Simulation summary

* Na3Er4CuPd24O32 [Imm2]: DFT-PBEsol (remark: 4f moments left out) total magnetic moment per atom 0.0 Bohr magnetons per atom
* AlGdMgN4Si [I-4]: DFT-HSE06 theoretical bandgap energy 4.6 eV
* ordered MgGe0.5Si0.5N2 [Pc]: DFT-r2SCAN volumetric mass density 3.82 g/cm³, energy above the lowest-energy combination of other phases 3 meV/atom, cohesive energy E_c 4.93 eV per atom
* sodium lanthanum disulfide [R-3m]: DFT-r2SCAN theoretical smallest direct gap 3.33 eV